Calculated properties

Within DFT (r2SCAN), orthorhombic Ag2Se (Pnma, #62) is found to have a principal component of the electric field gradient at the selenium site of 9.40 ×10²¹ V/m² and a (Vxx − Vyy)/Vzz at the Se site of 0.69.

Within r2SCAN+U, orthorhombic FeAcO3 (Imma, #74) is found to have a principal component of the electric field gradient at the iron site of 0.36 ×10²¹ V/m², a (Vxx − Vyy)/Vzz at the Fe site of 0.97, a principal component of the electric field gradient at the actinium site of -11.3 ×10²¹ V/m² and a (Vxx − Vyy)/Vzz at the Ac site of 0.84.

Within DFT (r2SCAN), orthorhombic NbNd3O7 (Pnma, #62) is found to have a principal component of the electric field gradient at the niobium site of 6.29 ×10²¹ V/m², a (Vxx − Vyy)/Vzz at the Nb site of 0.59, a Nb NQCC (absolute value) of 48.6 MHz and a highest ν_NQR(Nb) of 7.88 MHz.

La4CO3 (Cmmm) was studied in DFT (r2SCAN), where its principal component of the electric field gradient at the carbon site equals 0.11 ×10²¹ V/m² and its (Vxx − Vyy)/Vzz at the C site equals 0.05.